Compound  Space group  Functional  ΔEf [eV/atom]
InWTaC  #187  PET-MAD-S 1.6 (machine-learned potential)  -0.15